Formula	Space group	Case	Theory	Remark	Result
Ti3Ta3C4N2	P4mm	-	PBEsol	without LO-TO splitting	ω_max(Γ) 701 cm⁻¹
ScNb2B6	P6/mmm, no. 191	-	PET-OMat-S (machine-learned potential)	-	E_form -0.83 eV atom⁻¹
Ag2RaSiS4	I-42m, no. 121	-	HSE06	-	theoretical bandgap 2.06 eV
Cs2AuAlH6	Cm	-	HSE06	-	electron effective mass 1.22 m0
ZrAu2CuZn2	C2/m	-	r2SCAN	-	average DOS within approximately ±0.4 eV of the Fermi level 0.499 states/eV per atom
MoAs2	C2/m	+3% uniaxial strain along [001]	HSE06	-	average DOS within approximately ±0.2 eV of the Fermi level 0.125 states/eV per atom; E(ε) − E(0) 11.47 meV atom⁻¹; tension-positive uniaxial stress 7.623 GPa
Fe2Si	P-3m1, no. 164	(0001) biaxial strain, ε_∥ = +1%, ε_⊥ = 0	PBEsol+SOC	-	average DOS within approximately ±0.2 eV of the Fermi level 0.603 states/eV per atom; largest single-site spin moment (m_max) 2.538 Bohr magnetons; highest atom-resolved orbital moment m_L in absolute value 0.045 Bohr magnetons
PbPtO4	I41md, no. 109	-	r2SCAN+rVV10	doubtful	hole conductivity effective mass (directional harmonic mean) 2.392 m0
LiGaSSe	I212121, no. 24	-	SevenNet-0 (machine-learned potential)	-	Voigt–Reuss–Hill shear modulus 17.09 GPa; isotropic Young's modulus in the Voigt–Reuss–Hill (VRH) scheme 44.03 GPa; ν_H 0.288; isotropic aggregate V_P 4.051 km/s; transverse acoustic velocity v_T in polycrystalline form 2.210 km/s; Debye temperature Θ_D from the average sound velocity 260.8 K
ZrNi6Al	P4/mmm	+3% biaxial strain in the (110) plane	r2SCAN	-	unit cell dimension a 3.680 Å; c-axis length 7.285 Å; crystallographic density D_x 7.927 g/cm^3; mean distance to the closest neighbouring atom 2.517 Å; d_min(Ni–first shell) 2.511 Å; distance from nickel to the furthest atom in its first coordination sphere 2.669 Å
Mn2FeSi	F-43m	on the lattice of Mn2FeGe	PBEsol	doubtful	min. optical phonon freq. at Γ (imag. as negative) 244.4 cm⁻¹
Ir3Cu	Pmmm	-	HSE06	-	theoretical bandgap 0.00 eV